Simulation summary

Within LDA, the Pt-Al compound PtAl [Pmmn] is found to have an electronic DOS in a window of about ±0.2 eV centered on the Fermi energy of 0.411 states/eV per atom and an avg. Fermi velocity v$_F$ of 6.268 10⁵ m/s.
chalcopyrite ZnSiAs$_2$ (1.5 GPa) was studied in TASK, where its calculated min. direct gap equals 1.886 eV. In experiments on ZnSiAs2 (chalcopyrite, I-42d) at ambient pressure, the smallest direct gap is 2.13 eV (298 K).
Within r²SCAN, the Mg-Cd-In compound MgCdIn [F$\bar{4}$3m] is found to have an atomic volume of 25 Å^3/atom.
Within GGA-PBEsol, Zn2BiSbO6 [R-3] (remark: without LO-TO splitting) is found to have a highest optical phonon frequency at Γ of 641 cm⁻¹.
α-HgS ((11$\bar{2}$0)-plane biaxial strain: -0.8%) was studied in HSE06+D3(BJ), where its wavenumber of the lowest-lying optical phonon at the Brillouin zone centre (negative if imaginary) equals 33.83 cm⁻¹.
Within GGA-PBEsol, HgZnSe2 [Cm] (at 4 GPa) (remark: without LO-TO splitting) is found to have a highest optical phonon frequency at Γ of 242 cm⁻¹.
the Ti-Rh-Pt-Pb compound Ti$_2$RhPtPb$_2$ [P$\bar{6}$m2] was studied in GGA-PBEsol (remark: without LO-TO splitting), where its highest optical phonon frequency at Γ equals 216 cm⁻¹.
TaRh [P4/mmm] (on the lattice of VRh) was studied in r2SCAN+SOC, where its electronic DOS in a window of about ±0.2 eV centered on the Fermi energy equals 0.593 states/eV per atom.
BN [P-6m2] (at 4.5 GPa) was studied in r2SCAN+rVV10, where its unit-cell edge length a equals 2.493 Å, its length of lattice vector c equals 6.002 Å, its crystallographic density D$_x$ equals 2.552 g/cm³, its avg. NN distance r$_{NN}$ equals 1.439 Å, its minimum distance from N to its nearest neighbors equals 1.439 Å and its distance from N to its farthest first-shell neighbor equals 1.439 Å. Measurements on BN (phase not stated) at ambient pressure find a density of 2.25 g/cm³ (300 K). Measurements on BN (α, hexagonal, P-6m2) at ambient pressure find a = 2.504, c = 6.661 Å.
Within LDA, Ga$_4$Ge$_2$TeSe [I$\bar{4}$] is found to have a calculated VBM–CBM gap of 0.2 eV.
Within GGA-PBEsol, tantalum ruthenium phosphide (TaRuP) [F$\bar{4}$3m] is found to have a wavenumber of the lowest-lying optical phonon at the Brillouin zone centre (negative if imaginary) of 220.5 cm⁻¹, a mean clamped-ion dielectric constant of 19.02, a mean long-wavelength refractive index of 4.361 and a refractive index difference n$_e$ − n$_o$ of 0.000.
Ni$_5$GeSn [P4/mmm] was studied in AM05, where its formation energy per atom equals -0.2 eV atom⁻¹.
Within r2SCAN+D4, lithium oxide (Li$_2$O) [Pnma] (uniaxial [010] strain of +1%, laterally clamped) is found to have a low-frequency dielectric constant of 13. Experiment gives unstrained Li2O (Fm-3m) a static permittivity of 8.8 (polycrystal, 298 K).
Within GGA-PBEsol, the V-W compound VW [Fd$\bar{3}$m] is found to have an atomic volume of 14 Å^3/atom.
rubidium thallium oxide (RbTlO$_2$) [R$\bar{3}$m] was studied in HSE06@PBE, where its calculated VBM–CBM gap equals 2.0 eV.
Within GGA-PBEsol, the Ca-Pd-Zn-Ga compound CaPdZnGa [R3m] is found to have a product of resistivity and electron mean free path, averaged over directions of 11.60 10⁻¹⁶ Ω m², a resistivity–mean free path product in the basal plane of 9.382 10⁻¹⁶ Ω m², a ρ$_0$ × λ (∥ c) of 21.95 10⁻¹⁶ Ω m², an isotropic Poisson ratio (VRH) of 0.298, an aggregate compressional wave velocity V$_P$ of 4.128 km/s and a polycrystalline shear wave velocity of 2.212 km/s.
Within LDA, C11b Cr2Al [I4/mmm] (-2% uniaxial strain along [100]) is found to have an atomic volume of 12 Å^3/atom.
Within HISS, the Cr-Al compound CrAl$_4$ [Im$\bar{3}$m] is found to have an atomic volume of 18 Å^3/atom.
Within LAK, Ti2Zn2NiCuAl2 [P-4m2] is found to have an atomic volume of 14 Å^3/atom.
Within GGA-PBEsol, Sc4TiVNi6 [C2/m] (on the lattice of Sc4TiVPd6) (remark: without LO-TO splitting) is found to have a highest optical phonon frequency at Γ of 256 cm⁻¹.
Within GGA-PBEsol, the Ca-Zr-Pd compound CaZrPd$_2$ [P4/mmm] is found to have a resistivity–mean free path product in the basal plane of 11.51 10⁻¹⁶ Ω m², a ρ$_0$ × λ (∥ c) of 14.94 10⁻¹⁶ Ω m², an isotropic Poisson ratio (VRH) of 0.330, an aggregate compressional wave velocity V$_P$ of 4.255 km/s, a polycrystalline shear wave velocity of 2.144 km/s and a θ$_D$^el of 263.5 K.
rhombohedral AuSr$_{2}$N [No. 166] was studied in HSE06, where its calculated VBM–CBM gap equals 1.3 eV.
Bi$_3$O$_4$Br [P4/mmm] was studied in GGA-PBEsol, where its CBM effective mass equals 0.25 m0.
La$_4$PAsSb$_2$ [P2/m] (+1% [001] uniaxial strain) was studied in r²SCAN, where its wavenumber of the lowest-lying optical phonon at the Brillouin zone centre (negative if imaginary) equals 69.89 cm⁻¹.
Within PET-MAD-S 1.6 (machine-learned potential), AlPbO3 [P-31m] is found to have an atomic volume of 15 Å^3/atom.
the Hf-Ti-Ag compound HfTiAg [P4/nmm] was studied in MACE-MPA-0 (machine-learned potential), where its atomic volume equals 19 Å^3/atom.
Within GGA-PBEsol, the Ba-Sr-Ga-Al compound BaSrGa$_2$Al$_2$ [P4mm] is found to have a wavenumber of the lowest-lying optical phonon at the Brillouin zone centre (negative if imaginary) of 75.14 cm⁻¹, a phonon-limited basal-plane resistivity at 300 K of 27.52 micro-ohm cm, a phonon resistivity ρ$_{ph}$ parallel to c at T = 300 K of 147.6 micro-ohm cm, a λ$_e$-ph of 0.218 and an average distance an electron travels between collisions at 300 K of 12.42 nm.
Within r²SCAN, Ba$_2$SrB$_2$O$_6$ [C2/m] is found to have a formation energy per atom of -3.1 eV atom⁻¹.
lutetium copper selenide (LuCuSe$_2$) [C2/m] was studied in r²SCAN, where its mean distance d$_{avg}$ of the 9 nearest atoms from the Lu site equals 2.978 Å.
Within GGA-PBEsol, HfCoGe2 [P4/nmm] (+4.5% biaxial strain in the (110) plane, other dimensions held) (remark: without LO-TO splitting) is found to have a highest optical phonon frequency at Γ of 286 cm⁻¹.
Within GGA-PBEsol, AlPS$_2$Te$_2$ [P1] (remark: doubtful) is found to have a low-frequency dielectric constant of 15.
barium cadmium copper phosphide (BaCdCu$_2$P$_2$) [P$\bar{3}$m1] (constrained to the BaMgCu$_2$P$_2$ lattice) was studied in HSE06 (remark: doubtful), where its calculated min. direct gap equals 0.951 eV.